Computed values

r²SCAN+rVV10 predicts that Ca₂Ti₂SnO₈ [C2/m, monoclinic] has a cell volume per atom of 12.8 Å³/atom. hybrid DFT (HSE06) gives Mg₄AuV₃O₁₂ [I-42d, tetragonal] a cell volume per atom of 11.5 Å³/atom. DFT (r2SCAN) predicts that NdOs₃IrSb₁₂ [R-3, rhombohedral] has a cell volume per atom of 24.1 Å³/atom. DFT (r2SCAN) predicts that Zr₅TiN₆ [P-3m1, trigonal] has a cell volume per atom of 11.6 Å³/atom.